DFT results

At the scalar-relativistic r2SCAN level, the Cu + Zr system (two neutral atoms in free space) (lowest electronic state found, spin-unrestricted) shows an expectation value of the total spin-squared operator S² at r = 1.2 Å of 3.77, an expectation value of the total spin-squared operator S² at r = 1.3 Å of 3.77, an expectation value of the total spin-squared operator S² at r = 1.4 Å of 3.77, an expectation value of the total spin-squared operator S² at r = 1.5 Å of 3.77, an expectation value of the total spin-squared operator S² at r = 1.6 Å of 3.77 and an expectation value of the total spin-squared operator S² at r = 1.8 Å of 3.77.
According to PBEsol ΔSCF on r2SCAN+rVV10 geometries, an S atom (in C4H9S; bonded to C, and to 3 W of the surface) of reacted BuSH (split into C4H9S (on W) and H (on W)) on bare W(110) (coverage 0.88 per nm²) (remark: not checked against measurements; other products may be lower) has a core-level S 2p3/2 binding-energy shift (relative to S bonded to H and C in gaseous BuSH, after adding the adsorbate-free surface's work function) of -1.12 eV.
According to rev-vdW-DF2, CHCC(C)CC on Ru(10-11) has a d(C_ads–Ru_surf), shortest of 1.95 Å, a d_max(C-C) within the adsorbate of 1.46 Å and an intra-adsorbate C–H bond length of 1.09 Å.
At the rev-vdW-DF2 on r2SCAN+rVV10 geometries level, the reaction Si-O + HF → Si-F + H-O of one molecule with one Si-O bond in amorphous Hf2Si2O5N2 (at one 1.59 Å bond picked as typical, with the attacked Si bonded to 2 O and 2 N, and the leaving O to 1 Si and 1 Hf at an angle of 171° to the bond) (remark: the same calculation in r2SCAN+rVV10 missed its lab check on reaction energies; a learned potential made the glass; other bonds change too; the search is unsure in glasses with a metal; the attacked bond doesn't fully break) shows an energy of reaction from the separated gas molecule and glass, negative when energetically favored of -0.35 eV.
At the LDA level, vacancy-compensated Sb-doped Pca2₁ ZrO2, Sb on 12.5% of cation sites and vacancies on 3.12% of O sites (stress-free, one quasi-random Zr28Sb4O62 cell, single domain, axis 1 the long one and 3 along the polarization as counted from fluorite) (remark: not checked against measurements; functionals disagree widely) shows a 33 component of the piezoelectric stress tensor e of -1.70 C/m².
According to transition-state theory on HSE06-D3(BJ)//r2SCAN+rVV10, the reaction O-[C8H11O2Si]* + Hf(NMe2)4 → O-Hf(NMe2)3* + [C8H11O2Si]NMe2 (Hf(NMe2)4 = tetrakis(dimethylamido)hafnium) at a full inhibitor layer of trimethoxy(phenyl)silane (bound by SiPh(OMe)3 + H* → SiC8H11O2* + CH4O; 2.1 per nm²) on amorphous SiO2 with 4.1 OH per nm² (1.45 nm² cell, gas at 10 Pa) (remark: not checked against measurements; one patch of a glass that a learned potential made; the slab has a lower form; with estimated vibrations) has a log10 of the rate constant from the adsorbed state in s⁻¹ at 250 °C of -9.5.
According to r2SCAN-D4//ωB97X-D3(BJ), dissociative electron ionisation of an isolated NbCl5(OH2) molecule into NbCl5⁺, neutral H2O and 2 outgoing electrons (remark: not checked against measurements) has a thermochemical threshold at 0 K of 10.64 eV.
According to r2SCAN+SOC + Boltzmann transport with a constant mean free path, VHfP in Pnma (r2SCAN structure, axes b < a < c) (remark: not checked against measurements) has a three-axis average of the transverse orbital MR at a field-mean free path product of 100 T nm of 3.8 %, a three-axis average of the transverse orbital MR at a field-mean free path product of 1000 T nm of 110 %, a relative resistivity change from orbital motion in a longitudinal magnetic field, averaged over three axes at Bℓ = 100 T nm of 1.2 % and a relative resistivity change from orbital motion in a longitudinal magnetic field, averaged over three axes at Bℓ = 1000 T nm of 23 %.
According to HSE06, interstitial hydrogen near the 4H-SiC(0001)/Al2O3 interface (4.8 Å into the 4H-SiC from interface 2, the C face, (000-1), of 4H-SiC against Al2O3, bonded to 1 C + 1 Si at charge +1, bonded to 3 Si at charge -1) (remark: one site in one model; shallow levels aren't counted) has a trap charge state in equilibrium with E_F at E_v of 4H-SiC of 1 e and an equilibrium defect charge with E_F aligned to the bottom of the conduction band of 4H-SiC of -1 e.
According to HSE06 on r2SCAN geometries, an H on metal at an O vacancy holding two H (charge +2) in amorphous oxide with a metal composition of In:Ga:Zn = 1:3:6 (remark: such values missed their lab check, which had only other elements; a learned potential made the glass; some sites aren't minima in HSE06; some sites include a lasting rearrangement of the glass) has an avg. absolute ²H QCC (C_Q, 4 sites) of 0.064 MHz, a smallest ²H NMR quadrupolar coupling magnitude C_Q in a set of 4 sites of 0.039 MHz, a maximum magnitude of the ²H quadrupolar coupling constant C_Q over 4 sites of 0.080 MHz and a ²H C_Q magnitude std. dev. (1σ, 4 sites) of 0.018 MHz.
According to B2GP-PLYP-D3(BJ)//ωB97X-D3(BJ), the gas-phase dissociative electron attachment e⁻ + SbH2(tBu) → SbH2⁻ + tBu (remark: not checked against measurements) has a thermochemical threshold at 0 K of 0.81 eV.
At the rev-vdW-DF2 level, the reaction Rh(C2H4)2(Cp)* → Rh(C2H4)2* + (Cp)* on Si-terminated MnP-type RhSi(011) (axes b < a < c) (remark: this method missed its lab check; DFT didn't follow the whole path; the saddle is mainly another motion than the bond's breaking) shows a barrier height from the adsorbed reactant to the transition state of 0.61 eV and an E_TS − E(gas-phase reactant) of -0.35 eV.
At the HSE06 level, a zirconium vacancy in zircon-type ZrSiO4 (charge -3, spin 1/2, about Cs symmetry, nucleus: Zr with 8 O at 2.13 to 2.28 Å, 4.59 Å from the atom with the most spin) (remark: this charge is never the stable one; the state is in doubt; the isotropic part lacks core polarization) shows a ⁹¹Zr dipolar hyperfine term T (A∥ = a_iso + 2T) of -0.03 MHz.
According to ωB97M-V/SMD//B3LYP-D4, the first transition state in the aqueous cleavage of the Si-Si bond of Si(OH)3-SiH2OH (a cluster model of silicon) by F⁻ (3 further explicit waters, etchant at 1 mol/L, associative path; at this point: Si-F forms) has a bond order (Wiberg) of the Si–Si linkage to the departing fragment of 0.87, an intrinsic atomic orbital (IAO) charge on the Si center of 1.49 e, an IAO atomic charge on the departing Si atom of 0.77 e and a forming-bond Si–F Wiberg index of 0.18.
At the r2SCAN+rVV10//rev-vdW-DF2 level, the reaction Al(acac)(CH3)* → Al(acac)* + CH3* on Al/Ir-terminated IrAl(110) (acac: acetylacetonate) (remark: this method puts whole depositions too far uphill) shows an energy of reaction with all species adsorbed separately of 0.27 eV.
At the LDA level, perovskite SrTiO3 with 1 Sc substituting for Ti and 1 H interstitial per 4 formula units (lowest arrangement found, stress-free, space group P1, pseudocubic axes a ≤ b ≤ c, single domain at 0 K and fixed strain) (remark: the same calculation in r2SCAN+rVV10 missed its lab check; functionals disagree over twofold along one direction; the cell is polar, so this may be a frozen ferroelectric's response; omits the quantum motion that keeps real SrTiO3 non-polar) shows an average total (electronic + ionic) dielectric constant of 71.6, a static relative permittivity along the a axis of 59.1, an ε_b(0) of 120 and a total (ionic + electronic) dielectric constant in the c direction of 36.1.